Calculated properties

We ran GGA-PBE on Pb4Ni4Ba3 (I-43m) and found that its volume is 25.8 Å³ per atom.
We ran GGA-PBE on Al4Sb3As (Amm2) and found that its volume is 28.5 Å³ per atom.
We ran MACE-MPA-0 (machine-learned potential) on IrRu2NbO8 (Imm2) and found that its volume is 11.3 Å³ per atom.
When Ti3SrBa2O9 (Amm2) is calculated with GGA-PBEsol, the volume is 12.4 Å³ per atom.